Computed values

[r2SCAN+rVV10] In2Te3 (indium(III) telluride) (space group C2/m, No. 12), NM calculation: density = 5.57 g/cm³, cohesive energy = 2.94 eV/atom; vs observed: In2Te3 (F-43m): density 5.75 g/cm³, cohesive energy 2.72 eV per atom (heats of formation)
[r2SCAN] LiCaP (space group P4/nmm, No. 129): density = 2.25 g/cm³, energy above competing phases = 17 meV/atom, cohesive energy = 3.54 eV/atom
[r2SCAN] Zr4TaNbN6 (space group P-62m, No. 189): density = 7.87 g/cm³, energy above competing phases = 183 meV/atom, cohesive energy = 7.06 eV/atom, states at Fermi level = 0.47 per eV per atom
[r2SCAN] Ni14Mn3Fe6Si7O40 (space group Cm): density = 5.26 g/cm³, energy above competing phases = 37 meV/atom, cohesive energy = 5.45 eV/atom
[r2SCAN+rVV10] Zn11Sn3Ge4Sb2Te10 (space group I-4m2): density = 5.65 g/cm³, energy above competing phases = 16 meV/atom, cohesive energy = 2.86 eV/atom
[r2SCAN] NiBeSi (space group Pnma, No. 62): density = 5.19 g/cm³, energy above competing phases = 96 meV/atom, cohesive energy = 4.68 eV/atom, states at Fermi level = 0.14 per eV per atom
[r2SCAN] V2Cr3Si (space group P42/mmc): density = 6.58 g/cm³, energy above competing phases = 147 meV/atom, cohesive energy = 4.22 eV/atom, states at Fermi level = 0.71 per eV per atom
[r2SCAN] OsB (osmium monoboride) (space group I4_1md, No. 109): density = 16.10 g/cm³, energy above competing phases = 84 meV/atom, cohesive energy = 7.33 eV/atom, states at Fermi level = 0.51 per eV per atom